| Formula | Space group | Functional | Remark | Formation enthalpy [eV/atom] |
|---|---|---|---|---|
| MgPb3S2Se2 | Pmm2 | PET-OMAD-S (machine-learned potential) | - | -0.69 |
| Pb2ZnO2I2 | C2/m | BEEF-vdW | - | -1.13 |
| CsZnI3 | Cmc21 | LDA | doubtful: it relaxed to a cell whose proportions differ from the given one's by over 8% | -1.34 |
| YNiAl2 | Cmcm | r2SCAN+rVV10 | - | -0.69 |
| CdGaSbTe | R3m | HSE06 | - | -0.38 |
| Hf5InPt4 | C2/m | PBEsol | - | -0.72 |
| In3GaN3Sb | Cm | PBEsol | - | 0.15 |
| Mn2Al | I4/mcm | mBEEF | not the ground state; doubtful | 0.50 |
| Ba2Cu3AgO4 | C2/m | r²SCAN | - | -1.45 |
| CuHg2GaS4 | I-4 | PET-OMAD-S (machine-learned potential) | - | -0.40 |
| Ca2LaTaSe6 | R-3 | PBEsol | - | -1.41 |
| RbNaZn2P2 | P-3m1 | r2SCAN+rVV10 | - | -0.54 |